## SrCaZnAsP (space group Cmc2₁), at 600 K
r2SCAN results
frequency below which heat is carried (50%): 50 cm-1
frequency below which heat is carried (90%): 153 cm-1

## hilgardite-1A (Ca2B5O9Cl·H2O) (space group P1)
r2SCAN results
largest Pockels coefficient: 3.58 pm/V
largest n3r: 16.4 pm/V
largest n3r over the permittivity along the field: 1.97 pm/V

## Cs₂CdBr₂Cl₂ (space group I4/mmm)
r²SCAN+rVV10 results
energy above hull: 0.0 meV/atom
cohesive energy: 3.06 eV/atom
density: 4.15 g/cm³

## Ge₃Te₂Se (space group P3m1)
r²SCAN+rVV10 and r²SCAN results
electron Frohlich coupling: 0.270
electron polaron binding: 5.3 meV
mean longitudinal polar phonon: 19 meV